Calculated properties

Formula  Space group  System  Method  Remark  Result
Al3FeSc4  P4/mmm, No. 123  (110) surface plane, 9.1 Å film  DFT (r2SCAN)  -  density of states N(E) averaged over approximately EF ± 0.2 eV 0.686 states/eV per atom; spin polarization around the Fermi energy -16.83 %; largest on-site spin moment 2.493 Bohr magnetons
ZnAgPtSc  F-43m, No. 216  (110) surface plane, 9.0 Å film  DFT (PBEsol)  doubtful  density of states N(E) averaged over approximately EF ± 0.2 eV 0.480 states/eV per atom
GaMgSrGe2  I-4m2, No. 119  (100) surface plane, 6.5 Å film  HSE12s  -  density of states N(E) averaged over approximately EF ± 0.2 eV 0.357 states/eV per atom
La2Ag2O5  C2/m  (100) surface, 6.1 Å film  AM05  -  density of states N(E) averaged over approximately EF ± 0.2 eV 0.331 states/eV per atom